Calculated properties

According to MACE-MPA-0 (machine-learned potential), Ca2Pd4SnGeSi2 [P4mm] (1 + 1 superlattice) has a Voigt–Reuss–Hill shear modulus of 27.50 GPa, a Hill-averaged Young's modulus of 74.32 GPa, a Poisson's ratio (Hill) of 0.351, a longitudinal wave speed c<sub>L</sub> in a polycrystal of 4.298 km/s, a polycrystalline shear wave velocity of 2.058 km/s and a Debye temperature from elastic constants of 257.0 K.
According to r2SCAN meta-GGA, AlZrHf [C2/m] (2:2 superlattice) has an atomic volume of 20.3 Å³/atom.
According to B1WC, YLuAg2Te4 [P-3m1] (2 + 2 superlattice) has a computed band-gap energy of 1.30 eV.
At the PET-OMat-S (machine-learned potential) level, Zn<sub>2</sub>C<sub>3</sub> [C2/m] (remark: doubtful) shows a Voigt–Reuss–Hill shear modulus of 37.54 GPa, a Hill-averaged Young's modulus of 102.4 GPa, a Γ-point frequency of the computational cell's topmost phonon branch of 1752 cm⁻¹, a Poisson's ratio (Hill) of 0.363, a longitudinal wave speed c<sub>L</sub> in a polycrystal of 6.125 km/s and a polycrystalline shear wave velocity of 2.838 km/s.
At the DFT (PBEsol) level, Al<sub>8</sub>Fe<sub>2</sub>CoMn [P4/mmm] (1:1 superlattice) shows a net spin moment of 0.11 μB/atom.
According to PBEsol+SOC, Fe2RuRhPt2 [P4mm] (1 + 1 superlattice) (remark: not the ground state) has a N(E) within ~0.4 eV of E<sub>F</sub> of 1.166 states/eV per atom, a largest local spin magnetic moment μ<sub>spin</sub> of 2.630 Bohr magnetons and a maximum absolute local orbital moment of 0.062 Bohr magnetons.
At the GFN1-xTB (tight binding) level, rock-salt InP [Fm-3m] shows a bulk modulus K of 100 GPa. Experimentally, it has a bulk modulus of 130 GPa (NaCl, high-pressure phase, extrapolated to zero pressure, ADXD).
According to r2SCAN meta-GGA, WMoCa<sub>2</sub>O<sub>8</sub> [P2/c] (2:2 superlattice) has a m<sub>e</sub>* of 3.39 m_e.
At the PET-OMat-S (machine-learned potential) level, HfZr6In [P-6m2] shows an E<sub>form</sub> of -0.09 eV per atom.
According to r2SCAN meta-GGA, RuPt<sub>5</sub> [Cmmm] has an a-axis lattice constant of 3.900 Å, a unit-cell parameter b of 11.82 Å, a lattice parameter c of 3.912 Å, a mass density of 19.82 g cm⁻³, a mean NN distance of 2.745 Å and a mean separation ⟨d⟩ between platinum and its 12 closest neighbors of 2.774 Å.
At the N12-SX level, AuRbC<sub>2</sub> [P4/mmm] shows a computed band-gap energy of 2.79 eV.
At the HSE06 hybrid DFT level, CoRu<sub>2</sub>Sc<sub>3</sub> [P4/mmm] shows a N(E) within ~0.4 eV of E<sub>F</sub> of 0.400 states/eV per atom.